crystal	measured	method	remark	result
cubic Cu (111)/cubic C (111) interface	Cu on C (diamond): Schottky barrier for holes 1.5 eV (film, (100) face, 298 to 973 K, B-doped about 1e17 cm-3, I-V thermionic emission fit)	r2SCAN+rVV10 with HSE06 band edges	this method failed a lab check: a barrier's change between two metals on one substrate	n-type barrier height 4.53 eV; p-type barrier height 0.776 eV
R-3 ZnPdF6(0001) on R-3c IrF3(0001), fit 2	-	r2SCAN+rVV10 with HSE06 band edges	-	valence band step from IrF3 to ZnPdF6 -2.26 eV; conduction band step from IrF3 to ZnPdF6 -1.59 eV